DFT results

amorphous InGaZnO4, Zn atom (bonded to 4 O; 3.88 Å from the defect) at interstitial H (charge +1; as a hydroxyl; nearest metals Zn at 2.3 Å, Zn at 2.3 Å, Zn at 2.6 Å, Zn at 2.6 Å and In at 2.8 Å)
functional: LAK on r2SCAN geometries
remark: such values missed their lab check; a learned potential made the glass
⁶⁷Zn NQCC (C_Q): 20.3 MHz